{"formula": "bare Mo(110)", "case": "surface Mo atom (bonded to H and 10 Mo, and to C of the adsorbate; level with the adsorbate-free surface's top heavy atom) beside intact adsorbed (benzene)(1,3-cyclohexadiene)ruthenium, coverage 0.89 per nm²", "xc": "RPBE ΔSCF on r2SCAN+rVV10 geometries", "remark": "its lab check passed, but had no case like this; partly dissociated, with a bond stretched by over 18%", "Mo 3d5/2 core-level binding energy relative to E_F (calibrated against one experimental peak) [eV]": 227.78, "Mo 3d5/2 chemical shift referenced to the substrate's own Mo 3d5/2 line [eV]": -0.12}